Calculated properties

β-gallium oxide (C2/m), In_Ga–V_Ga pair, charge -2, spin 1/2, on the Ga site with 4 O at a mean 1.84 Å and the Ga site with 6 O at a mean 2.00 Å, about Cs symmetry, nucleus: Ga with 4 O at 1.83 to 1.87 Å, 3.23 Å from the atom with the most spin, mean of 2 alike by r²SCAN on HSE06 geometries (remark: the isotropic part lacks core polarization; in a test radical the isotropic part was over 25% off the all-electron value) → A_iso(⁶⁹Ga) -3.74 MHz, ⁶⁹Ga anisotropic hyperfine parameter b (A∥ = a + 2b) 0.41 MHz
wurtzite GaN (P63mc), Fe on Ga's site next to In on Ga's site, charge +1, spin 2, about Cs symmetry, nucleus: Ga with 4 N at 1.93 to 1.96 Å, 3.22 Å from the atom with the most spin, mean of 2 alike by DD-PBE0 on HSE06 geometries (remark: the isotropic part lacks core polarization) → A_iso(⁶⁹Ga) 11.5 MHz, ⁶⁹Ga anisotropic hyperfine parameter b (A∥ = a + 2b) 1.51 MHz